Computed values

When an S atom at an interstitial site inside a suspended 2H-WS2 monolayer is calculated with rev-vdW-DF2 (remark: the same atoms are lower as another defect; such values missed their lab check), the transition level above valence band (0/-1) is 2.19 eV, the transition level below conduction band (0/-1) is -0.33 eV, the transition level relative to the vacuum level (0/-1) is -3.74 eV, the transition level above valence band (-1/-2) is 2.20 eV, the transition level below conduction band (-1/-2) is -0.34 eV and the transition level relative to the vacuum level (-1/-2) is -3.73 eV. When Cr adatom on free-standing graphene with a divacancy having 4 edge C atoms substituted by O is calculated with RPBE on r2SCAN+rVV10 geometries (remark: not checked against measurements; may not be converged; assumes that the spin changes freely; leaving the opening costs more), the barrier to pass through the sheet from where it lands is 0.55 eV and the barrier to pass through the sheet from its deepest site is 1.79 eV. When (1-ethyl-1,4-cyclohexadiene)(ethylbenzene)ruthenium adsorbed on a full inhibitor layer of aniline (bound by aniline → C6H6N* + ½ H2; 1.9 per nm²), less one molecule per cell, on bare ruthenium(0001) (1.57 nm² cell) is calculated with r2SCAN+rVV10 (remark: not checked against measurements), the molecular adsorption energy (negative if bound) is -3.04 eV. When the gas-phase EI fragmentation of In(allyl) giving [allyl]⁺ + In + 2e⁻ is calculated with CCSD(T)//ωB97X-D3(BJ) (remark: not checked against measurements; a structure keeps a stray imaginary mode), the thermochemical threshold energy at 0 K is 10.00 eV.